DFT results

According to r2SCAN, SrYAl4 in F-43m has a 4d-projected local density of states at the Fermi level per eV per strontium atom of 0.46, a 4d-projected local density of states at the Fermi level per eV per yttrium atom of 0.78 and a 3p-projected local density of states at the Fermi level per eV per aluminum atom of 0.30.
At the r2SCAN level, La4MgGa2 in R-3m shows an imaginary dielectric function ε2 (interband only) at 0.5 eV of 38, an imaginary dielectric function ε2 (interband only) at 0.75 eV of 43, an imaginary dielectric function ε2 (interband only) at 1 eV of 33, an imaginary dielectric function ε2 (interband only) at 1.25 eV of 29, an imaginary dielectric function ε2 (interband only) at 1.5 eV of 28 and an imaginary dielectric function ε2 (interband only) at 2 eV of 20.
According to r2SCAN+U+rVV10, Ti2VCl6 in C2/m has a mean net atomic charge of Ti from Bader analysis of 1.54 e, a mean net atomic charge of V from Bader analysis of 1.44 e and a mean net atomic charge of Cl from Bader analysis of -0.75 e.
At the r2SCAN level, IrGa2 in Cmcm shows a computed Eg (with SOC) of 0.00 eV.
According to r2SCAN, MnCu3 in P63/mmc has a 3d-projected local density of states at the Fermi level per eV per manganese atom of 0.45 and a 3d-projected local density of states at the Fermi level per eV per copper atom of 0.10.
At the r2SCAN level, Rb2Bi2Ga2O7 in P-3m1 shows a magnitude of CQ(Bi) of 547 MHz, a highest Bi NQR frequency of 91.2 MHz, a principal EFG component Vzz at the Ga site of 0.59 ×10²¹ V/m², a η of the EFG at Ga of 0.00, a magnitude of CQ(Ga) of 2.43 MHz and a highest Ga NQR frequency of 1.21 MHz.
At the r2SCAN level, LaAuGa in C2/m shows a number of electrons in occupied 5d states per La atom of 2.1, an EF-referenced center of mass of the occupied La 5d partial DOS of -2.45 eV, a number of electrons in occupied 4f states per La atom of 0.2, an EF-referenced center of mass of the occupied La 4f partial DOS of -1.84 eV, a number of electrons in occupied 5d states per Au atom of 9.5 and an EF-referenced center of mass of the occupied Au 5d partial DOS of -4.83 eV.
At the r2SCAN level, Ca3Cu6P5 in Pmmn shows a DOS at the Fermi level of 0.30 per eV per atom.
According to r2SCAN, Ca2ZnAl in Amm2 has a nearest-neighbour Zn–Al distance of 2.68 Å, a nearest-neighbour Ca–Zn distance of 3.13 Å and a nearest-neighbour Ca–Al distance of 3.16 Å.
According to r2SCAN, LaAg2 in Imma has a spectral extent of optical hyperbolicity of 0.00 eV and a mean interband ε″ (800–2500 nm) of 43.
According to r2SCAN, La3Pd2Ge4 in C2/m has a bare conduction-electron plasma energy Ep of 2.62 eV, a minimum unscreened plasma energy over polarizations of 1.97 eV, a position of the lowest plasmon resonance of 13.00 eV, a solar energy absorption of an opaque layer of 51 %, a visible light transmission (VLT) through a 10 nm film of 33 % and a spectral extent of optical hyperbolicity of 0.00 eV.
At the r2SCAN+rVV10 level, Rb2U2PuTe6 in C2/m shows a computed band gap of 0.12 eV.